{"formula": "intermetallic Mg3HfNi4", "sg": "#123", "case": "neutral missing Mg atom (next to 1 Hf, 5 Mg and 8 Ni), 32-atom host supercell, chemical potentials taken from the elemental phases", "xc": "HSE06", "remark": "doubtful: it includes the strain energy of another functional's geometry", "formation energy [eV]": 2.33}
{"formula": "lanthanum nickel antimonide La4Ni3Sb8", "sg": "#115", "case": "neutral missing Sb atom (site 3 of 4), 30-atom host supercell, chemical potentials taken from the elemental phases", "xc": "r2SCAN+rVV10", "remark": "doubtful", "formation energy [eV]": 3.04}
{"formula": "NbW3Se7Te", "sg": "#156", "case": "neutral missing Se atom (site 4 of 7), 48-atom host supercell, chemical potentials taken from the elemental phases", "xc": "r2SCAN+rVV10", "formation energy [eV]": 2.53}
{"formula": "Sc10Ge3Te3", "sg": "P-62m", "case": "neutral Sc-on-Te antisite, 32-atom cell, from the pure elements", "xc": "r2SCAN+D3(BJ)-ATM", "formation energy [eV]": 3.58}